Y$_2$RuGe$_2$ (C2/m) by DFT-r2SCAN -> energy of formation -0.9 eV per atom
Ba$_2$CaYCo$_8$O$_{14}$ (P1) by r2SCAN+U -> energy of formation -1.9 eV per atom
NaCeIn$_2$I$_6$ (R3) by r2SCAN+U -> energy of formation -1.2 eV per atom
Ba$_2$AgGa$_2$ (C2/m) by DFT-r2SCAN -> energy of formation -0.4 eV per atom
Li2PtP2 (P4/mbm) by DFT-r2SCAN -> energy of formation -0.8 eV per atom
Mg$_4$PdGa$_3$ (Pmm2) by DFT-r2SCAN -> energy of formation -0.3 eV per atom
Sr$_2$GaSbP (P2$_1$/m) by r2SCAN+rVV10 -> energy of formation -1.0 eV per atom
Li$_4$Mg$_2$HgTl (P-4m2) by DFT-r2SCAN -> energy of formation -0.3 eV per atom